{"compound": "trigonal TiSn4S4Se6", "space_group": "P3m1", "system": "under biaxial strain of +0.75% in the (0001) plane", "method": "rVV10", "remark": "without LO-TO splitting", "top optical phonon [cm-1]": 302}
{"compound": "orthorhombic distrontium cuprate", "space_group": "Immm", "method": "HSE06", "remark": "without LO-TO splitting", "top optical phonon [cm-1]": 518}
{"compound": "trigonal Pt2SrBaAs2", "space_group": "P-3m1", "method": "HSE06", "remark": "without LO-TO splitting", "top optical phonon [cm-1]": 210}
{"compound": "orthorhombic Nb2Zr2CB3", "space_group": "Cmmm", "method": "MACE-MPA-0 (machine-learned potential)", "remark": "without LO-TO splitting", "top optical phonon [cm-1]": 633}
{"compound": "BeMgGeTe4", "space_group": "I-4", "method": "PBEsol", "remark": "without LO-TO splitting", "top optical phonon [cm-1]": 450}
{"compound": "tetragonal Ba4Ge3O10", "space_group": "I4/mmm", "system": "uniaxial ε_[110] = +1.5%, ε⊥ = 0", "method": "PBEsol", "remark": "without LO-TO splitting", "top optical phonon [cm-1]": 590}
{"compound": "hexagonal PtCu2Ag", "space_group": "P-6m2", "method": "EAM (force field)", "remark": "without LO-TO splitting", "top optical phonon [cm-1]": 219}
{"compound": "rhombohedral Pb2Cd3STe4", "space_group": "R3m", "system": "fixed Cd3Hg2STe4 cell", "method": "r²SCAN", "remark": "without LO-TO splitting", "top optical phonon [cm-1]": 217}
{"compound": "tetragonal platinum(II) sulfate", "space_group": "I-4", "method": "r²SCAN", "remark": "without LO-TO splitting", "top optical phonon [cm-1]": 1037}
{"compound": "trigonal Al4Ga2N5P", "space_group": "P3m1", "system": "under biaxial strain of +2.25% in the (11-20) plane", "method": "r²SCAN", "remark": "without LO-TO splitting", "top optical phonon [cm-1]": 778}
{"compound": "tetragonal Mg4CsP3", "space_group": "P4/mmm", "system": "fixed CsMg4As3 cell", "method": "PBEsol", "remark": "without LO-TO splitting", "top optical phonon [cm-1]": 338}
{"compound": "tetragonal Ir3Ti2Sr", "space_group": "P4/mmm", "method": "HISS", "remark": "without LO-TO splitting", "top optical phonon [cm-1]": 373}
{"compound": "tetragonal Pb3CGe2", "space_group": "I-4m2", "method": "LDA", "remark": "without LO-TO splitting", "top optical phonon [cm-1]": 426}
{"compound": "In7As2Sb5", "space_group": "R3m", "system": "+0.75% uniaxial strain along [11-20]", "method": "PBEsol", "remark": "without LO-TO splitting", "top optical phonon [cm-1]": 203}
{"compound": "orthorhombic Pt4PdLa", "space_group": "Cmmm", "method": "r²SCAN", "remark": "without LO-TO splitting", "top optical phonon [cm-1]": 241}
{"compound": "hexagonal AuAgBa2As2", "space_group": "P-6m2", "method": "PET-OMat-S (machine-learned potential)", "remark": "without LO-TO splitting", "top optical phonon [cm-1]": 149}
{"compound": "cubic germanium diselenide", "space_group": "Pa-3", "method": "r²SCAN", "remark": "without LO-TO splitting", "top optical phonon [cm-1]": 252}
{"compound": "monoclinic Pb4SSe2Te", "space_group": "P2/m", "system": "under biaxial strain of -0.8% in the (001) plane", "method": "PBEsol", "remark": "without LO-TO splitting", "top optical phonon [cm-1]": 165}
{"compound": "monoclinic silver plumbite", "space_group": "C2/c", "system": "under biaxial strain of +1.2% in the (010) plane", "method": "PBEsol", "remark": "without LO-TO splitting", "top optical phonon [cm-1]": 476}
{"compound": "Ba2Au", "space_group": "Cmce", "method": "PBEsol", "remark": "without LO-TO splitting", "top optical phonon [cm-1]": 91}
{"compound": "monoclinic AlScCs2Te4", "space_group": "C2", "system": "under biaxial strain of +3% in the (001) plane, other dimensions fixed", "method": "r²SCAN", "remark": "without LO-TO splitting", "top optical phonon [cm-1]": 336}
{"compound": "trigonal PtHfSSe3", "space_group": "P3m1", "method": "rVV10", "remark": "without LO-TO splitting", "top optical phonon [cm-1]": 284}
{"compound": "tetragonal Sn3GeO8", "space_group": "P-4m2", "system": "under biaxial strain of +1% in the (110) plane", "method": "PBEsol", "remark": "without LO-TO splitting", "top optical phonon [cm-1]": 758}
{"compound": "tetragonal SiGe9", "space_group": "I-4m2", "system": "uniaxial ε_[110] = +1.6%, ε⊥ = 0", "method": "HSE06", "remark": "without LO-TO splitting", "top optical phonon [cm-1]": 397}